[LAK ΔSCF on r2SCAN geometries] a-InGaO (In:Ga = 1:1), In atom (neighbours O at 2.01, 2.02, 2.11, 2.12 and 2.45 Å; nearest metal Ga at 3.04 Å), defect-free, quenched sample 7 (remark: not checked against measurements; a learned potential made the glass): In 3d binding energy relative to the average for indium in the defect-free film = 0.04 eV
[HSE06 ΔSCF on r2SCAN geometries] amorphous indium gallium zinc oxide with an atomic ratio of In:Ga:Zn = 3:2:1, In atom (with a share of the trapped electrons; neighbours O at 2.06, 2.20, 2.25, 2.26 and 2.42 Å; nearest metal In at 2.93 Å; 3.33 Å from the defect) at an O vacancy holding one H (charge -1; as H on metal; the missing O was bonded to 2 In and 1 Ga; nearest metals Ga at 1.9 Å, In at 2.3 Å, In at 2.3 Å, In at 3.3 Å and In at 3.5 Å) (remark: not checked against measurements; a learned potential made the glass; it may ionize in a larger cell; metals trap two of the electrons, and in HSE06 such forms are almost never as stable as charge +1; without the cell's charged background, about 0.2 eV higher per unit of positive charge): In 3d binding energy relative to the average for indium in the defect-free film = -0.34 eV
[r2SCAN ΔSCF] InP, (P_{In}–Si_{In}) defect complex, charge +1, atom: In with 4 P at 2.54 to 2.64 Å, 4.1 Å from the defect (remark: such values missed their lab check, which had only other elements; one k-point can split like atoms by about 0.3 eV): In 3d core-electron binding energy shift (ΔCEBE) relative to the pristine lattice = 0.45 eV, initial-state In 3d binding-energy shift with respect to the pristine crystal = 0.46 eV, core-hole screening component of the indium 3d XPS chemical shift vs. the defect-free crystal = -0.01 eV
[r2SCAN ΔSCF] amorphous indium gallium zinc oxide with an atomic ratio of In:Ga:Zn = 10:1:1, In atom (with a share of the trapped electrons; neighbours O at 2.09, 2.10, 2.10 and 2.32 Å; nearest metal In at 3.02 Å; 2.13 Å from the defect) at an O vacancy holding one H (charge -1; as H on metal; the missing O was bonded to 2 In and 1 Ga; nearest metals In at 1.6 Å, In at 2.1 Å, Ga at 2.4 Å, Zn at 3.6 Å and In at 3.9 Å) (remark: not checked against measurements; a learned potential made the glass; it may ionize in a larger cell; metals trap two of the electrons, and in HSE06 such forms are almost never as stable as charge +1; without the cell's charged background, about 0.2 eV higher per unit of positive charge): In 3d binding energy relative to the average for indium in the defect-free film = -0.27 eV
[r2SCAN ΔSCF] amorphous indium gallium zinc oxide with an atomic ratio of In:Ga:Zn = 3:1:1, In atom (neighbours O at 2.14, 2.15, 2.20, 2.20 and 2.31 Å; H at 1.89 Å; nearest metal Zn at 3.05 Å; 1.89 Å from the defect) at interstitial H (charge -1; as H on metal; nearest metals In at 1.9 Å, In at 2.2 Å, Ga at 2.8 Å, Zn at 2.9 Å and In at 2.9 Å) (remark: not checked against measurements; a learned potential made the glass; usually not the lowest form at this charge; without the cell's charged background, about 0.2 eV higher per unit of positive charge): In 3d binding energy relative to the average for indium in the defect-free film = -0.43 eV
[HSE06 ΔSCF] amorphous In3GaZn2O8 with an amorphous HfO2 overlayer, In atom (bonded to 5 O at 2.09 to 2.17 Å; 2.3 Å from the defect's centre; 1.8 Å into the amorphous In3GaZn2O8 from the interface) at an O vacancy (charge +2; 0.4 Å into the amorphous HfO2 from the interface) in a stack (remark: atoms' shifts narrowly missed their lab check; one small model of the interface; includes a wider rearrangement of the stack; atoms move off their sites): In 3d core-level shift (CLS) referenced to the same atom in the defect-free cell = 0.47 eV
[r2SCAN ΔSCF on HSE06 geometries] amorphous SiO2 on amorphous InGaZnO4, In atom (bonded to 5 O at 2.02 to 2.15 Å; 4.2 Å from the defect's centre; 4.7 Å into the amorphous InGaZnO4 from the interface) at interstitial O (charge +1; spin moment 1 μB; 2.7 Å into the amorphous InGaZnO4 from the interface) in a stack (remark: atoms' shifts narrowly missed their lab check; one small model of the interface; the mean of any spin-split line; includes a wider rearrangement of the stack): In 3d BE shift (reference: mean peak position inside the amorphous InGaZnO4, defect absent) = 0.02 eV
[HSE06 ΔSCF on r2SCAN geometries] GaN, (In_{Ga}–Ga_{i}) defect complex, charge +3, atom: In with 4 N at 2.09 to 2.19 Å, part of the defect (remark: such values missed their lab check, which had only other elements): In 3d core-level binding energy shift relative to substitutional In on the Ga site in charge state 0 = 1.29 eV
[LAK ΔSCF on r2SCAN geometries] a-InGaO (In:Ga = 2:1), In atom (with a share of the trapped electrons; neighbours O at 2.09, 2.15, 2.21 and 2.22 Å; nearest metal Ga at 2.62 Å; 3.38 Å from the defect) at an O vacancy holding one H (charge -1; as H on metal; the missing O was bonded to 2 In and 1 Ga; nearest metals In at 1.9 Å, In at 2.0 Å, Ga at 2.8 Å, In at 3.4 Å and In at 3.4 Å) (remark: not checked against measurements; a learned potential made the glass; it may ionize in a larger cell; metals trap two of the electrons, and in HSE06 such forms are almost never as stable as charge +1; includes a lasting rearrangement of the glass; without the cell's charged background, about 0.2 eV higher per unit of positive charge): In 3d binding energy relative to the average for indium in the defect-free film = -0.74 eV
[HSE06 ΔSCF on r2SCAN geometries] amorphous indium gallium zinc oxide with an atomic ratio of In:Ga:Zn = 2:1:3, In atom (with a share of the trapped electrons; neighbours O at 2.10, 2.17 and 2.28 Å; nearest metal Ga at 2.66 Å; 1.72 Å from the defect) at an O vacancy with one H 3.6 Å away (charge -1; as H on metal; the missing O was bonded to 1 In, 2 Ga and 1 Zn; the metals nearest to the vacant site are Ga at 1.3 Å, In at 1.7 Å, Zn at 2.7 Å, Ga at 3.1 Å and Zn at 3.3 Å) (remark: not checked against measurements; a learned potential made the glass; metals trap two of the electrons, and in HSE06 such forms are almost never as stable as charge +1; without the cell's charged background, about 0.2 eV higher per unit of positive charge): In 3d binding energy relative to the average for indium in the defect-free film = -0.13 eV
[r2SCAN ΔSCF] amorphous indium gallium zinc oxide with an atomic ratio of In:Ga:Zn = 2:1:2, In atom (with a share of the trapped electrons; neighbours O at 2.07, 2.22, 2.27 and 2.46 Å; nearest metal In at 2.87 Å; 2.97 Å from the defect) at interstitial H (charge -1; as a hydroxyl; nearest metals Zn at 2.5 Å, In at 2.8 Å, In at 3.0 Å, In at 3.1 Å and Zn at 3.2 Å) (remark: not checked against measurements; a learned potential made the glass; metals trap two of the electrons, and in HSE06 such forms are almost never as stable as charge +1; without the cell's charged background, about 0.2 eV higher per unit of positive charge): In 3d binding energy relative to the average for indium in the defect-free film = -0.37 eV
[HSE06 ΔSCF on r2SCAN geometries] amorphous indium gallium zinc oxide with an atomic ratio of In:Ga:Zn = 4:2:3, In atom (with a share of the trapped electrons; neighbours O at 2.13, 2.20, 2.20 and 2.52 Å; nearest metal In at 2.96 Å; 4.1 Å from the defect) at an O vacancy holding one H (charge -1; as H on metal; the missing O was bonded to 1 In, 1 Ga and 1 Zn; nearest metals Ga at 1.8 Å, Zn at 2.5 Å, In at 2.6 Å, Zn at 3.0 Å and In at 3.5 Å) (remark: not checked against measurements; a learned potential made the glass; it may ionize in a larger cell; metals trap two of the electrons, and in HSE06 such forms are almost never as stable as charge +1; without the cell's charged background, about 0.2 eV higher per unit of positive charge): In 3d binding energy relative to the average for indium in the defect-free film = -0.73 eV